PET-MAD-S 1.6+D3(BJ) (machine-learned potential) run on urea phase IV (CH₄N₂O), under an applied pressure of 1 GPa finished: lowest zone-center optical phonon frequency (negative if imaginary) = 58.88 cm-1
DFT (PBEsol) run on FeNi₅Al₂ in I4/mmm, tetragonal finished: lowest zone-center optical phonon frequency (negative if imaginary) = 110.0 cm-1